First-principles data

At the r²SCAN+rVV10 level, GaN(0001), with NH2 on three in four of the top Ga atoms and NH3 on the rest, after replacing 8.6 NH2 per nm² by Cl (1.05 nm² cell) (remark: from a provisional projection; the polar slab has an unscreened field) shows an average ICOHP of the Cl-Ga bonds for added Cl coordinated to 1 Ga of -6.62 eV and an average Cl–Ga ICOBI of added Cl atoms coordinated to 1 Ga of 0.81.